Compound & Space group & Theory & Remark & Result \\
\hline
Co₂TiIn & Fm3̄m & r2SCAN meta-GGA & - & largest atomic magnetic moment 1.39 μ_B; magnetization 0.00 T; magnitude of the spin polarization at the Fermi level 0.00 %; energy gain of the FM state over the most stable alternative spin configuration -74 meV per magnetic atom \\
Fe₇Co₂₄As & Pm3̄m & r2SCAN meta-GGA & - & largest atomic magnetic moment 2.92 μ_B; magnetization 2.03 T; magnitude of the spin polarization at the Fermi level 58 %; energy gain of the FM state over the most stable alternative spin configuration 144 meV per magnetic atom \\
Nb2Co3Ge & P63/mmc & r2SCAN meta-GGA & - & largest atomic magnetic moment 1.88 μ_B; magnetization 0.91 T; magnitude of the spin polarization at the Fermi level 17 %; energy gain of the FM state over the most stable alternative spin configuration 44 meV per magnetic atom \\
Fe₅Co₆Al & Immm & r2SCAN meta-GGA & - & largest atomic magnetic moment 3.10 μ_B; magnetization 2.10 T; magnitude of the spin polarization at the Fermi level 47 %; energy gain of the FM state over the most stable alternative spin configuration 194 meV per magnetic atom \\
Hf2Zr2Co2In5 & P2/m & r2SCAN meta-GGA & - & largest atomic magnetic moment 1.01 μ_B; magnetization 0.00 T; magnitude of the spin polarization at the Fermi level 0.00 %; energy gain of the FM state over the most stable alternative spin configuration -32 meV per magnetic atom \\
LaMn3Rh4O12 & Im-3 & HSE06 hybrid DFT & - & largest atomic magnetic moment 3.32 μ_B; magnetization 0.00 T; energy gain of the FM state over the most stable alternative spin configuration -10 meV per magnetic atom \\
Y₇Cu₁₆TiO₃₂ & P1 & r²SCAN+U & the magnetic order is undecided & largest atomic magnetic moment 0.64 μ_B; magnetization 0.02 T; energy gain of the FM state over the most stable alternative spin configuration 0.0 meV per magnetic atom \\
CaMnSnO4 & Pmc21 & r²SCAN+U & - & largest atomic magnetic moment 4.21 μ_B; magnetization 0.00 T; energy gain of the FM state over the most stable alternative spin configuration -15 meV per magnetic atom \\
Ta₈Fe & R3̄ & r2SCAN meta-GGA & - & largest atomic magnetic moment 1.71 μ_B; magnetization 0.00 T; magnitude of the spin polarization at the Fermi level 0.00 %; energy gain of the FM state over the most stable alternative spin configuration -24 meV per magnetic atom \\
Ti₂VO₅ & Cmcm & r²SCAN+U & - & largest atomic magnetic moment 1.79 μ_B; magnetization 0.01 T; magnitude of the spin polarization at the Fermi level 19 %; energy gain of the FM state over the most stable alternative spin configuration -35 meV per magnetic atom \\
Hg₈Zn₃RhSe₁₂ & P1 & r²SCAN+rVV10 & - & largest atomic magnetic moment 1.44 μ_B; magnetization 0.00 T; energy gain of the FM state over the most stable alternative spin configuration -53 meV per magnetic atom \\
Ca₂₃GaSn₄O₃₂ & Cm & r²SCANh & the magnetic order is undecided & largest atomic magnetic moment 0.16 μ_B; magnetization 0.01 T \\
CuZn3Ni36O40 & P-1 & r²SCANh & the magnetic order is undecided & largest atomic magnetic moment 1.66 μ_B; magnetization 0.11 T \\
YNbSi & P4/nmm & DFT (PBEsol) & the magnetic order is undecided & largest atomic magnetic moment 0.16 μ_B; magnetization 0.10 T; magnitude of the spin polarization at the Fermi level 4 %; energy gain of the FM state over the most stable alternative spin configuration 2 meV per magnetic atom \\
LiCa7V8O16 & C2/m & r2SCAN meta-GGA & - & largest atomic magnetic moment 2.10 μ_B; magnetization 0.00 T; magnitude of the spin polarization at the Fermi level 0.00 %; energy gain of the FM state over the most stable alternative spin configuration -160 meV per magnetic atom \\
Ca2NbO4 & Pbam & r2SCAN meta-GGA & - & largest atomic magnetic moment 0.41 μ_B; magnetization 0.00 T; energy gain of the FM state over the most stable alternative spin configuration -30 meV per magnetic atom \\
CaAgF₅ & P1̄ & r2SCAN meta-GGA & - & largest atomic magnetic moment 0.97 μ_B; magnetization 0.00 T; energy gain of the FM state over the most stable alternative spin configuration -9 meV per magnetic atom \\
Y₁₆ZnRu₁₅O₄₈ & P1̄ & r2SCAN meta-GGA & the magnetic order is undecided & largest atomic magnetic moment 0.78 μ_B; magnetization 0.18 T; energy gain of the FM state over the most stable alternative spin configuration 0.0 meV per magnetic atom \\
TiCr5 & Cmmm & r2SCAN meta-GGA & - & largest atomic magnetic moment 2.58 μ_B; magnetization 0.25 T; magnitude of the spin polarization at the Fermi level 75 %; energy gain of the FM state over the most stable alternative spin configuration -220 meV per magnetic atom \\
Ni2Ge3O8 & C2/m & HSE06 hybrid DFT & - & largest atomic magnetic moment 1.70 μ_B; magnetization 0.00 T; energy gain of the FM state over the most stable alternative spin configuration -2 meV per magnetic atom \\
LiMg₆NiO₈ & I4/mmm & r²SCAN+U & - & largest atomic magnetic moment 1.02 μ_B; magnetization 0.08 T; energy gain of the FM state over the most stable alternative spin configuration 8.5 meV per magnetic atom \\
LaUO₄ & I4₁/amd & r2SCAN meta-GGA & - & largest atomic magnetic moment 0.97 μ_B; magnetization 0.14 T; energy gain of the FM state over the most stable alternative spin configuration 5 meV per magnetic atom \\
GdNi₂Hg & Pmma & r2SCAN meta-GGA & the magnetic order is undecided & largest atomic magnetic moment 7.04 μ_B; magnetization 0.00 T; magnitude of the spin polarization at the Fermi level 0.00 %; energy gain of the FM state over the most stable alternative spin configuration -1 meV per magnetic atom \\
PuMnGe & Pmn2₁ & r2SCAN meta-GGA & - & largest atomic magnetic moment 5.04 μ_B; magnetization 0.00 T; magnitude of the spin polarization at the Fermi level 0.00 %; energy gain of the FM state over the most stable alternative spin configuration -242 meV per magnetic atom \\